Sr3GeTe4 (Pmn2_1, no. 31) | r2SCAN+rVV10 | isochoric specific heat at 298 K 0.231 J/(g K)
CaTiSiO5 (C2/c, no. 15) | DFT (r2SCAN) | rms displacement at 298 K (Si, a) 0.058 Å | rms displacement at 298 K (Si, b) 0.057 Å | rms displacement at 298 K (Si, c) 0.065 Å | rms displacement at 298 K (O, a) 0.081 Å | rms displacement at 298 K (O, b) 0.075 Å | rms displacement at 298 K (O, c) 0.084 Å
Sr2FeRhO6 (R-3, no. 148), at 300 K | r2SCAN+U | frequency below which heat is carried in 100 nm grains (50%) 124 cm-1 | frequency below which heat is carried in 100 nm grains (90%) 358 cm-1
SrBiGaO5 (C2/c) | r2SCAN with spin–orbit coupling | undoped conductivity over relaxation time (best conducting, 900 K) 0.00051 ×10¹⁸ per Ω m s | undoped conductivity over relaxation time (second, 900 K) 0.00049 ×10¹⁸ per Ω m s | undoped conductivity over relaxation time (third, 900 K) 0.00045 ×10¹⁸ per Ω m s